Simulation summary

ZnInGaO4 [R3m], Fe on In's site, ordered model, charge +2, 3 unpaired electrons, no free-carrier scattering, 1e20 defects/cm³, averaged over directions
functional: PBEsol (partly with r2SCAN force constants) + T-matrix and Boltzmann transport
remark: the same calculation in r2SCAN missed its lab check on dopants that give free carriers; the defect's scattering is probably a little low; leaves out scattering by the defect's spin or reorientation; the change in the bonds probably reaches beyond the atoms calculated; the real, disordered material conducts heat much less well
phononic thermal conductivity k_ph at 200 K: 28.8 W m-1 K-1
phononic thermal conductivity k_ph at 400 K: 13.5 W m-1 K-1
phononic thermal conductivity k_ph at 600 K: 8.84 W m-1 K-1

3C-SiC [F4̄3m], Ca dopant on a C site (CaC), 1×10²⁰ defects per cm³ in the +3 charge state, 1 unpaired spin each, Ca displaced from the lattice site, without phonon-carrier scattering
functional: HSE06 (partly with r2SCAN force constants) + T-matrix and Boltzmann transport
remark: the same calculation in r2SCAN missed its lab check on dopants that give free carriers; the defect's scattering is probably a little low; leaves out scattering by the defect's spin or reorientation; may not be converged in the phonon mesh; from a small supercell, whose images affect the defect strongly
phononic thermal conductivity k_ph at 200 K: 206 W m-1 K-1
phononic thermal conductivity k_ph at 400 K: 137 W m-1 K-1
phononic thermal conductivity k_ph at 600 K: 106 W m-1 K-1